We ran DFT-PBEsol on a neutral Si vacancy in ZrPtSi (P63mc) (36-atom cell, from the pure elements) and found that its formation energy is 3.18 eV.
We ran vdW-DF-cx on orthorhombic BaLaSr2Zn (Cmcm, No. 63) (remark: doubtful: it includes the strain energy of another functional's geometry) and found that its E_mix (ref. Ba2Sr2Zn and La2Sr2Zn, both I4/mmm) is -31.46 meV per atom.